Compound; Symmetry; System; Functional; Remark; Result
Ca2Pd6Si; R-3m, no. 166; (0001) face, film 15.1 angstroms in thickness; HSE06 hybrid DFT; -; computed band gap 0.00 eV
NbCoSi; P4/nmm, no. 129; gallium on the silicon site, substituted fraction x = 1/8; r2SCAN meta-GGA; -; "lattice constant a 3.609 Å; lattice constant c 6.205 Å; mean distance from the doped site to its 4 nearest neighbours 2.374 Å; change in volume per atom 0.851 %"
LiMgLa2Rh2Si4; C222, no. 21; -; HSE06 hybrid DFT; -; "density of states within about 0.4 eV of the Fermi level 0.479 states/eV per atom; shear modulus (Hill average) 54.91 GPa; Young's modulus (Hill average) 140.8 GPa; highest zone-centre vibration of the computed cell 466.9 cm⁻¹; Poisson's ratio (Hill average) 0.282; longitudinal speed of sound in a polycrystal 5.623 km/s"
MoPt6Ni5; Immm, no. 71; -; r2SCAN meta-GGA; -; "density of states within about 0.4 eV of the Fermi level 0.949 states/eV per atom; spin polarisation near the Fermi level -46.27 %; largest spin moment on one atom 0.884 μB"
Ti6MoFe; I4/mmm, no. 139; tantalum on the molybdenum site, substituted fraction x = 1/4; r2SCAN meta-GGA; -; density of states within about 0.4 eV of the Fermi level 1.361 states/eV per atom
In8P6AsSb; Pm; neutral P vacancy (site 2 of 6), 32-atom cell, from the pure elements; r2SCAN meta-GGA; -; formation energy 2.28 eV
Ti5WMn4; P4/mmm, no. 123; (110) face, film 4.2 angstroms in thickness; DFT (PBEsol); -; surface energy 2.60 J/m²
PbMn2Br6; C2/m; sheet, 2 layers; rVV10; -; ionization energy 6.18 eV
PtAgO2; P2/m; Cd substituting for Ag (site 2 of 2), 1 in 6; AM05; doubtful: it includes the strain energy of another functional's geometry; substitution energy -0.63 eV
Cd2ZnSSe2; Pm; Te substituting for Se (site 3 of 4), 1 in 8; r2SCAN meta-GGA; -; substitution energy 0.65 eV
ordered Ga0.5Al2.5N2P; Cm, no. 8; germanium on the phosphorus site (site 2 of 2), substituted fraction x = 1/8; r2SCAN meta-GGA; -; "lattice constant a 17.90 Å; lattice constant b 3.319 Å; lattice constant c 5.420 Å; mean distance from the doped site to its 4 nearest neighbours 2.375 Å; change in volume per atom 0.359 %"
MoNiAl10; R-3, no. 148; lithium on the nickel site, substituted fraction x = 1/4; PET-OMat-S (machine-learned potential); -; substitution energy 0.48 eV
Mn6N; C2/m, no. 12; neutral missing manganese atom, 28-atom simulation cell, Mn-rich chemical potentials; DFT (PBEsol); doubtful: the cells may be in different spin or electronic states, so their differences needn't come from the stated change; formation energy 2.42 eV
TaTiNb5V5; P2/m, no. 10; -; DFT (PBEsol); -; volume 15.6 Å³ per atom
CsNaHgS2; Cmme, no. 67; -; HISS; -; "computed widest gap near the Fermi level 3.930 eV; computed gap between filled and empty levels 3.930 eV"
MnB2; P6/mmm; W substituting for Mn, 1 in 8; optPBE-vdW; not the ground state; "density of states within about 0.4 eV of the Fermi level 0.405 states/eV per atom; spin polarisation near the Fermi level 1.13 %; net spin moment of the cell 12.67 μB; largest spin moment on one atom 1.841 μB"
Mg3Sc4Al; P4/mmm; (110) surface, 4.9 Å film; vdW-DF2; doubtful: it includes the strain energy of another functional's geometry; surface energy 0.94 J/m²
Ni3CuAl4; Pmmm, no. 47; neutral nickel antisite on the copper site, 32-atom supercell, elemental reference states; DFT (PBEsol); -; formation energy -0.88 eV
Si4C3Ge; Amm2, no. 38; neutral missing silicon atom (next to 2 C), 32-atom supercell, elemental reference states; vdW-DF-cx; doubtful: it includes the strain energy of another functional's geometry; formation energy -0.13 eV
Hf5MoFe4; P4/mmm, no. 123; -; PET-OMat-S (machine-learned potential); -; "elastic constant C44 59.70 GPa; Poisson's ratio (Hill average) 0.309; longitudinal speed of sound in a polycrystal 4.582 km/s; transverse speed of sound in a polycrystal 2.408 km/s; elastic Debye temperature 318.2 K"
RbInBiH; R3m; neutral Bi vacancy, 32-atom cell, from the pure elements; N12; doubtful: it includes the strain energy of another functional's geometry; formation energy 1.66 eV
MgCu4Bi; F-43m, no. 216; tin on the bismuth site, substituted fraction x = 1/4; DFT (PBEsol); -; density of states within about 0.4 eV of the Fermi level 0.296 states/eV per atom
PtCu3Al; R3m, no. 160; neutral missing copper atom (next to 3 Al and 9 Cu), 35-atom supercell, elemental reference states; DFT (PBEsol); -; formation energy 1.27 eV
Sr2Sn; Pnma; -; HSE06 hybrid DFT; -; computed band gap 0.60 eV
La2RhGa; P21/m, no. 11; (010) face, film 7.8 angstroms in thickness; SG4; -; density of states within about 0.2 eV of the Fermi level 0.971 states/eV per atom
ordered LaIn0.5Ga0.5; P4/mmm, no. 123; (110) face, film 8.0 angstroms in thickness; HSE06 hybrid DFT; -; density of states within about 0.2 eV of the Fermi level 0.898 states/eV per atom
Ta3W2Mo; P4/mmm; -; PBEsol+DMFT; -; "largest lasting moment of a d shell in the paramagnet 0.074 μB; largest instantaneous moment of a d shell 1.727 μB; mass enhancement of the quasiparticles 1.020"
LaSnSbO6; P312, no. 149; -; MACE-MPA-0 (machine-learned potential); -; bulk modulus 124 GPa
Fr2Pd3Te4; Fmmm, no. 69; strontium on the francium site, substituted fraction x = 1/8; r2SCAN meta-GGA; -; "lattice constant a 6.894 Å; lattice constant b 11.86 Å; lattice constant c 15.49 Å; mean distance from the doped site to its 17 nearest neighbours 4.013 Å; change in volume per atom -0.894 %"
Zr3Co2Cu3; P31m; neutral Cu-on-Zr antisite, 24-atom cell; DFT (PBEsol); -; density of states within about 0.4 eV of the Fermi level 0.756 states/eV per atom
Ag2CuSnSe4; I-42m, no. 121; neutral selenium antisite on the tin site, calculated in a cell of 32 atoms; DFT-LDA; -; density of states within about 0.4 eV of the Fermi level 0.489 states/eV per atom
monoclinic Nb6C5; C2/m; Ag substituting for Nb (site 2 of 2), 1 in 18; HSE06 hybrid DFT; -; substitution energy 5.04 eV